Calculated properties

## HfNb2Ru5B2 (Cmmm)
DFT-r2SCAN results
σ_abs/V for a small spherical nanoparticle in water at λ = 400–700 nm: 6.1 μm²/μm³
σ_abs/V for a small spherical nanoparticle in water at λ = 700–1350 nm: 1.7 μm²/μm³

## tetragonal Mg3Cu2 intermetallic (P4/mbm)
DFT-r2SCAN results
average volume per atom: 16.9 Å³ per atom

## Li3Fe4CrO8 (C2/m)
r2SCAN+U results
local magnetic moment on Cr: -2.44 μB

## NbSbF10 (P-1)
r2SCAN+rVV10 results
main component Vzz of the EFG tensor at Nb: -13.4 ×10²¹ V/m²
asymmetry parameter η of the Nb EFG tensor: 0.46
magnitude of CQ(Nb): 104 MHz
highest-frequency Nb NQR line: 17.0 MHz
main component Vzz of the EFG tensor at Sb: -9.38 ×10²¹ V/m²
asymmetry parameter η of the Sb EFG tensor: 0.73